{"compound": "WSeTe", "space_group": "Imm2", "system": "sheet, 1 layer", "method": "rev-vdW-DF2", "calculated electronic band gap [eV]": 1.2}